Relaxed structures from a DFT study of the recoil ejection of Br from the surface of initially bare Ge(100), with buckled dimers (p(2×2)), then modified (added HBr: 3.1 per nm²)

They can include metastable forms, forms that only their symmetry keeps from distorting, and reference structures, such as a clean host or a free molecule. Many lattices were held, and may come from another functional. Learned potentials proposed many of the starting structures, and made any amorphous part.

A slab (4 Br, 56 Ge and 20 H atoms), relaxed in r2SCAN with the first 32 atoms held:
80
Lattice="11.3135 0 0 0 11.3135 0 0 0 25.4" pbc="T T F"
H 3.683 0.842 2.007
H 9.322 0.855 2
H 4.815 1.974 2.007
H 10.459 1.992 2
H 0.855 3.665 2
H 6.498 3.683 2.007
H 1.992 4.802 2
H 7.63 4.815 2.007
H 3.665 6.511 2
H 9.34 6.498 2.007
H 4.802 7.649 2
H 10.472 7.63 2.007
H 0.842 9.34 2.007
H 6.511 9.322 2
H 1.974 10.472 2.007
H 7.649 10.459 2
Ge 2.828 0 2.938
Ge 8.485 0 2.938
Ge 0 2.828 2.938
Ge 5.657 2.828 2.938
Ge 2.828 5.657 2.938
Ge 8.485 5.657 2.938
Ge 0 8.485 2.938
Ge 5.657 8.485 2.938
Ge 1.414 1.414 4.352
Ge 7.071 1.414 4.352
Ge 4.243 4.243 4.352
Ge 9.899 4.243 4.352
Ge 1.414 7.071 4.352
Ge 7.071 7.071 4.352
Ge 4.243 9.899 4.352
Ge 9.899 9.899 4.352
Ge 11.293 0.021 5.763
Ge 2.807 2.85 5.761
Ge 8.506 2.808 5.761
Ge 0.019 5.638 5.764
Ge 5.637 5.677 5.764
Ge 2.849 8.465 5.761
Ge 8.464 8.506 5.761
Ge 5.676 11.295 5.764
Ge 4.242 1.417 7.097
Ge 7.072 4.243 7.097
Ge 9.899 7.074 7.097
Ge 1.416 9.9 7.096
Ge 9.899 1.417 7.256
Ge 1.416 4.243 7.257
Ge 4.242 7.074 7.256
Ge 7.073 9.9 7.257
Ge 2.828 0.002 8.468
Ge 5.656 2.831 8.468
Ge 8.485 5.659 8.468
Ge 0 8.488 8.468
Ge 8.485 0.002 8.72
Ge 0 2.83 8.72
Ge 2.828 5.659 8.72
Ge 5.657 8.487 8.72
Ge 1.475 1.326 10.026
Ge 6.981 1.477 10.025
Ge 4.332 4.184 10.026
Ge 9.838 4.334 10.025
Ge 7.132 6.983 10.026
Ge 1.324 7.134 10.025
Ge 9.988 9.841 10.026
Ge 4.181 9.991 10.024
Ge 5.139 0.519 11.318
Ge 3.366 2.293 11.256
Ge 7.948 3.366 11.256
Ge 6.175 5.14 11.319
Ge 10.796 6.176 11.318
Ge 9.023 7.949 11.256
Ge 2.292 9.023 11.256
Ge 0.519 10.796 11.319
H 5.504 0.154 12.766
H 5.811 5.504 12.767
H 11.161 5.811 12.766
H 0.154 11.161 12.767
Br 8.577 2.739 13.419
Br 2.739 2.921 13.419
Br 2.921 8.396 13.419
Br 8.395 8.577 13.419
